Simulation summary

| Formula | Space group | Case | Theory | Result |
|---|---|---|---|---|
| zinc-blende ZnSe | F-43m | Au on Zn's site | hybrid DFT (HSE06) | distance from the Au atom to its nearest neighbour, Se (charge +1) 2.48 Å; displacement of the Au atom from the lattice site (charge +1) 0.20 Å; distance from the Au atom to its nearest neighbour, Se (charge 0) 2.52 Å; displacement of the Au atom from the lattice site (charge 0) 0.10 Å; distance from the Au atom to its nearest neighbour, Se (charge -1) 2.47 Å; displacement of the Au atom from the lattice site (charge -1) 0.37 Å |
| 2H-WSe2 | - | W-site Au (Au_W) | hybrid DFT (HSE06) | distance from the Au atom to its nearest neighbour, Se (charge -2) 2.45 Å; displacement of the Au atom from the lattice site (charge -2) 0.64 Å |